Computed values

Task: estimate the rev-vdW-DF2 result for CdSnSbBi (Pmm2) (-3% biaxial strain in the (100) plane).
Answer: cell length a 4.642 Å, lattice constant b 5.395 Å, cell parameter along the c axis 4.473 Å, mass per unit volume 8.330 g/cm³, mean distance to the closest neighbouring atom 3.053 Å and minimum distance from Sn to its nearest neighbors 3.024 Å

Task: estimate the GGA-PBE result for trigonal CdPbTe2 (P3m1).
Answer: cell length a 4.673 Å, cell parameter along the c axis 8.793 Å, mass per unit volume 5.739 g/cm³ and mean distance to the closest neighbouring atom 2.929 Å